Calculated properties

We ran rev-vdW-DF2 on the reaction Ni(iPr-amd)2(g) + 2 SiH4(g) → NiSi2(s) + 2 CH3CH(CH3)NCHCH3(g) + 2/3 CH3CHCH2(g) + 2 CH3CN(g) + 5 H2(g) (iPr-amd: N,N'-diisopropylacetamidinate) (remark: this method missed its lab check, putting depositions too far uphill) and found that its electronic contribution to the reaction energy is 1.31 eV, its reaction free energy at 200 °C with each gas at 1 bar is -4.10 eV, its reaction free energy at 300 °C with each gas at 1 bar is -5.08 eV and its reaction free energy at 400 °C with each gas at 1 bar is -6.06 eV. When polar o-Hf0.5Zr0.5O2 with 6.25% of the cations replaced by Sb and 1.56% of the O sites left vacant as compensation (stress-free, one quasi-random Hf15Zr15Sb2O63 cell, uniform polarization reversal with the polar and spacer layers swapping roles) is calculated with r²SCAN+rVV10 (remark: not checked against measurements; another path to the same state is lower), the ferroelectric switching barrier is 96.1 meV per formula unit. We ran harmonic transition-state theory on r²SCAN+rVV10//rev-vdW-DF2 on the reaction CCHCC* → CHC* + C2* on Al/Ir-terminated IrAl(110) (remark: the same calculation in rev-vdW-DF2 missed its lab check on barriers) and found that its decadic logarithm of the forward rate coefficient in s⁻¹ at 200 °C is 1.3, its decadic logarithm of the forward rate coefficient in s⁻¹ at 300 °C is 3.2, its decadic logarithm of the forward rate coefficient in s⁻¹ at 400 °C is 4.6 and its log10 of the reverse rate constant in s⁻¹ at 300 °C, per site at unit coverages is 0.2. When pyridine adsorbed on α-cristobalite SiO2(101) with 4.9 single silanols per nm² (coverage 0.61 per nm², intact) is calculated with rev-vdW-DF2//r²SCAN+rVV10 (remark: the same calculation in r2SCAN+rVV10 missed its lab check), the adsorption energy, defined as E(adsorbate/surface) − E(surface) − E(free adsorbate) is -0.85 eV. We ran r²SCAN + Boltzmann transport with a constant mean free path on RbHg2 (Imma, No. 74) (r2SCAN structure, axes a < b < c) (remark: this method missed its lab check; the bands' parts of the mean Hall coefficient nearly cancel, so unequal scattering could change even its sign) and found that its apparent carrier concentration from the magnitude of the mean Hall coefficient at 295 K is 2.09 ×10²² cm⁻³ and its Hall mobility per nm of mean free path at 295 K is 1.36 cm²/Vs. When the recoil ejection of Cl from the surface of Si0.5Ge0.5(100)-(2×1), with one Cl on each dimer atom (kick along the outward normal to the Cl atom, which has 1 Cl-Ge bond to the surface and is outermost, 1.22 nm² cell at 0 K) is calculated with r²SCAN molecular dynamics (remark: not checked against measurements; from the kinematics of one elastic head-on hit from behind, so not a sputtering threshold), the He ion energy at which the maximum energy transfer equals the threshold recoil energy is 10.8 eV, the Ne ion energy at which the maximum energy transfer equals the threshold recoil energy is 4.25 eV, the Ar ion energy at which the maximum energy transfer equals the threshold recoil energy is 3.95 eV, the Kr ion energy at which the maximum energy transfer equals the threshold recoil energy is 4.71 eV, the Xe ion energy at which the maximum energy transfer equals the threshold recoil energy is 5.87 eV and the threshold incident electron energy Eth for knock-on ejection is 60.0 keV. We ran ωB97X-D3(BJ) on the gas-phase reaction Si(CH3)3(NHSi(CH3)3) + HOSiH2OSiH2OH → Si(CH3)3(OSiH2OSiH2OH) + Si(CH3)3(NH2) (second reactant: a molecular model of a pair of neighbouring silanols; surface modeled: silica) and found that its internuclear separation of the reacting Si–N bond in the first reactant is 1.73 angstrom, its BO_Mayer(Si–N) of the reacting bond in reactant 1 is 1.08, its net atomic charge on the first reactant's reaction-site Si from Hirshfeld population analysis is 0.42 e, its H-O distance (shorter reacting bond in the second reactant) is 0.96 Å, its H-O Mayer bond order (shorter reacting bond in the second reactant) is 0.94 and its H-O distance (longer reacting bond in the second reactant) is 0.97 Å. We ran DFT (r2SCAN) on Si_Zr in m-zirconium(IV) oxide (net spin 1 μB at charge +1 and 0 μB at charge 0, in a metastable form at charge 0) (remark: it has rearranged away from the named sites; from an extrapolated curve; such barriers missed their lab check, and real ones can be far lower) and found that its Marcus barrier height for electron trapping at the defect with charge +1 is 1.38 eV. When Al0.75Sc0.25N (wurtzite), Gd content 8.33% of cation sites (stress-free, one quasi-random Al32Sc12Gd4N48 cell) is calculated with DFT (r2SCAN), the longitudinal bulk acoustic wave velocity along the c axis, open circuit is 8.29 km/s. When N on O's site in amorphous InGaZnO4 (cooled at 270 K/ps) (at an O site originally bonded to Ga at 1.87 Å, Ga at 1.92 Å, In at 2.18 Å, Zn at 2.22 Å, Fermi level at the conduction band minimum, against ½N2 and ½O2) is calculated with hybrid DFT (HSE06) (remark: a learned potential made the glass; not checked against measurements, and a related check on crystals missed; one site in one model; may include the glass's own relaxation), the formation energy in charge state +1 is 5.67 eV and the formation energy in charge state -1 is 3.86 eV. When the Σ25 [001] symmetrical tilt boundary on the (430) plane in face-centred cubic copper is calculated with DFT-PBEsol (remark: the same calculation in r2SCAN missed its lab check; may depend on the cell's size), the excess energy of the grain boundary per unit area is 0.731 J m-2. We ran DFT (LDA) on polar orthorhombic ZrO2 (space group Pca2_1) with 6.25% of the cations replaced by Gd and 6.25% by Nb (stress-free, one quasi-random Zr28Gd2Nb2O64 cell) (remark: not checked against measurements) and found that its cell length a is 5.221 angstrom, its b-axis lattice parameter is 5.030 angstrom and its unit-cell edge c is 5.044 angstrom. We ran ωB97M-V without VV10//ωB97X-D3(BJ) on gaseous YS (name: yttrium monosulfide) (remark: not checked against measurements) and found that its electronic contribution to the mean static polarizability is 23.8 Å3. When Zn_i in sinoite (disilicon dinitride oxide) (in the lowest form on its migration path) is calculated with DFT (r2SCAN) (remark: not checked against measurements), the relaxation volume in charge state 0 is 12.9 Å3. When a Zn atom (neighbours O at 1.90, 2.01, 2.02 and 2.11 Å; nearest metal Zn at 2.79 Å) in amorphous indium zinc oxide with an atomic In:Zn ratio of 1:5 (defect-free, quenched sample 1) is calculated with DFT (r2SCAN) (remark: not checked against measurements; a learned potential made the glass), the initial-state ΔBE(Zn 1s) vs. the Zn mean in the defect-free film is 0.19 eV. We ran ωB97M-V//ωB97X-D3(BJ) on gaseous FeF3 (name: iron trifluoride) and found that its weight of F-centered 2p orbitals in the vertical-ionization hole orbital is 66 %, its weight of Fe-centered 3d orbitals in the vertical-ionization hole orbital is 32 % and its root-mean-square orbital radius r_rms of the electron removed by vertical ionization is 1.5 angstrom.